First-principles data

Q: What does r²SCAN give for Ni3Ca2 in Cmce?
A: The formation energy of the most stable exchange antisite pair is 2.30 eV.

Task: estimate the r2SCAN+rVV10 result for orthorhombic bismuth metasilicate in Cmc21.
Answer: formation energy of the most stable exchange antisite pair 2.54 eV

Q: What does r2SCAN+rVV10 give for AgRhTe4 in P2/m?
A: The formation energy of the most stable exchange antisite pair is 0.75 eV.

Q: What does r²SCAN give for Li3Ni2Al4 in P-3m1?
A: The formation energy of the most stable exchange antisite pair is 0.78 eV.

Q: What does r²SCAN give for Ga2CuY in Cmmm?
A: The formation energy of the most stable exchange antisite pair is 0.50 eV.

Q: What does r²SCAN give for Co3Nb3C in Fd-3m?
A: The formation energy of the most stable exchange antisite pair is 1.40 eV.

Task: estimate the r²SCAN result for L12 Ni3Fe in Pm-3m (elements: metals).
Answer: formation energy of the most stable exchange antisite pair 0.74 eV

Task: estimate the r2SCAN+rVV10 result for K2Ag2GeS4 in Fddd.
Answer: formation energy of the most stable exchange antisite pair 1.21 eV

Task: estimate the r²SCAN result for Tm2BaS4 in Pnma.
Answer: formation energy of the most stable exchange antisite pair 2.62 eV

Q: What does r²SCAN give for Al2Ga2Ca in I4/mmm?
A: The formation energy of the most stable exchange antisite pair is 0.43 eV.

Task: estimate the r²SCAN result for Cd3BeTe4 in P-43m (elements: metals).
Answer: formation energy of the most stable exchange antisite pair 0.00 eV

Task: estimate the r2SCAN+U result for manganese orthoborate in Pnnm.
Answer: formation energy of the most stable exchange antisite pair 3.50 eV

Q: What does r²SCAN give for Ni5Mn in C2/m (elements: metals)?
A: The formation energy of the most stable exchange antisite pair is 0.04 eV.

Task: estimate the LDA result for Cu4Nb5Si4 in I4/m (elements: metals).
Answer: formation energy of the most stable exchange antisite pair 1.91 eV

Task: estimate the r²SCAN result for MnFe2Ge3 in Cmmm.
Answer: formation energy of the most stable exchange antisite pair 0.01 eV

Task: estimate the r2SCAN+rVV10 result for Cd3Te2S in P3m1.
Answer: formation energy of the most stable exchange antisite pair 3.24 eV

Q: What does r²SCAN give for Ga4Y3 in Immm (elements: metals)?
A: The formation energy of the most stable exchange antisite pair is 3.02 eV.

Q: What does r²SCAN give for C49 titanium disilicide?
A: The formation energy of the most stable exchange antisite pair is 3.93 eV.

Task: estimate the r²SCAN result for PdGdKO3 in C2/m (elements: metals).
Answer: formation energy of the most stable exchange antisite pair 1.01 eV

Q: What does HSE give for SnSr4N4 in P-1?
A: The formation energy of the most stable exchange antisite pair is 2.51 eV.

Q: What does r2SCAN+rVV10 give for chalcopyrite SnBeAs2 in I-42d?
A: The formation energy of the most stable exchange antisite pair is 0.95 eV.

Task: estimate the r²SCAN result for BiInO4 in Cmmm.
Answer: formation energy of the most stable exchange antisite pair 0.68 eV

Q: What does r²SCAN give for Ag2GaAlO4 in P-3m1?
A: The formation energy of the most stable exchange antisite pair is -0.10 eV.

Task: estimate the r²SCAN result for Zn7Fe in Fm-3m (elements: metals).
Answer: formation energy of the most stable exchange antisite pair 0.31 eV